Q: What does r2SCAN meta-GGA give for the Li_Ag defect in Mg4La5Ag (P4/mmm, #123) (substituted fraction x = 1/4)?
A: The lattice parameter a is 3.961 angstrom, the unit-cell edge length c is 19.64 angstrom, the mean dopant-site bond length (CN = 8) is 3.404 angstrom and the volume change per atom is 0.435 %.

Q: What does r2SCAN meta-GGA give for the Pt_Pd defect (12-fold site) in ZrPd7As2 (Fmmm, #69) (substituted fraction x = 1/21)?
A: The lattice parameter a is 5.739 angstrom, the length of lattice vector b is 5.738 angstrom, the unit-cell edge length c is 20.05 angstrom, the mean dopant-site bond length (CN = 12) is 2.844 angstrom and the volume change per atom is 0.072 %.

Q: What does rMS-RPBEl give for the O_i^× defect in Zr3Ta5C8 (Cm, #8) (simulation box of 48 atoms)?
A: The N(E) within ~0.4 eV of EF is 0.265 states/eV per atom.

Q: What does r2SCAN+D3(BJ) give for the Sb_Te defect (site 2 of 4) in Te (P2_12_12_1, #19) (substituted fraction x = 1/32)?
A: The substitution energy is 0.49 eV.

Q: What does HSE06 hybrid DFT give for a (10-10)-oriented surface of Hf6CuTe2 (P-62m, #189) (thickness t = 13.0 Å)?
A: The N(E) within ~0.2 eV of EF is 0.739 states/eV per atom.

Task: estimate the OFR2 result for V5Ru (Cmmm, #65).
Answer: N(E) within ~0.4 eV of EF 1.050 states/eV per atom

Task: estimate the HISS result for LaPd5Ag2 (C2/m).
Answer: N(E) within ~0.4 eV of EF 0.167 states/eV per atom

Q: What does DFT (PBEsol) give for a (010)-oriented surface of Al2BAs3 (Imm2, #44) (thickness t = 17.1 Å)?
A: The ionization potential (IP) is 4.62 eV.

Q: What does DFT (PBEsol) give for the (100) surface of NiCu3 (I4/mmm) (7.1 Å film)?
A: The work function φ is 4.79 eV.

Task: estimate the vdW-DF2 result for a (10-11) thin film of Ta6Mo (film thickness ~8 Å, {653}-oriented with respect to the parent cubic axes, Hf in place of the outermost Ta).
Answer: work function φ 3.35 eV

Task: estimate the DFT (PBEsol) result for the La_Nb defect in Nb3S4 (P6_3/m, #176) (x_La = 16.7%).
Answer: N(E) within ~0.4 eV of EF 0.467 states/eV per atom

Task: estimate the TM result for the Ti_Al^× defect in Ti3Cu2Al (P4/mmm, #123) (pure-element reservoirs, 24-atom supercell) (remark: doubtful: it includes the strain energy of another functional's geometry).
Answer: ΔEf 0.96 eV